Q: What does r2SCAN give for Mg2Pd3Ag [Cmmm]?
A: The electrons per atom (filled shells, Pd 4d) is 9.6, the band centre from the Fermi level (filled shells, Pd 4d) is -2.71 eV, the electrons per atom (filled shells, Ag 4d) is 9.8 and the band centre from the Fermi level (filled shells, Ag 4d) is -4.67 eV.

Task: estimate the r2SCAN result for Zr2Rh4In3 [C2/m].
Answer: electrons per atom (filled shells, In 5p) 2.2 and band centre from the Fermi level (filled shells, In 5p) -3.55 eV

Q: What does r2SCAN give for ZrTiAuIn [P4mm]?
A: The electrons per atom (filled shells, In 5s) is 1.1, the band centre from the Fermi level (filled shells, In 5s) is -6.20 eV, the electrons per atom (filled shells, In 5p) is 2.4 and the band centre from the Fermi level (filled shells, In 5p) is -2.97 eV.

Q: What does r2SCAN give for Y3Mg3Ag2Ga [P-62m]?
A: The electrons per atom (filled shells, Y 4d) is 2.2, the band centre from the Fermi level (filled shells, Y 4d) is -1.60 eV, the electrons per atom (filled shells, Ag 4d) is 9.7, the band centre from the Fermi level (filled shells, Ag 4d) is -5.28 eV, the electrons per atom (filled shells, Ga 4s) is 1.5 and the band centre from the Fermi level (filled shells, Ga 4s) is -6.47 eV.